La3RuTe2 [I4/mmm]; r²SCAN+rVV10; interband ε2 at 3 eV: 13; interband ε2 at 5 eV: 10